DFT results

trigonal Sb₂Te₃ (P-3m1) (under uniaxial strain of +1% in the [1-100] direction) was studied in HSE06+D3, where its calculated minimum direct band gap equals 0.584 eV, its E_strain equals 0.551 meV/atom and its uniaxial normal stress (compression negative) equals 0.544 GPa.

Within rVV10, cubic CoO (cobalt oxide) (F-43m) (noncoplanar tetrahedral spin state) is found to have a maximum site-projected spin moment of 2.018 Bohr magnetons. Experiment gives CoO (NaCl type) an ordered moment of 3.8 μB (for Co, low temperature, type 2 structure, moment 11.5 deg from [001], neutron diffraction).